Compound; System; Functional; Remark; d_min(Cr–X), X = any neighbouring atom [Å]
interstitial Cr in a-SiCN:H with 39 at.% H; defect charge +3, energetically preferred site of each cell, arithmetic mean over cells; DFT-r2SCAN; "this method missed its lab check; the glass is a bond-switching model"; 1.83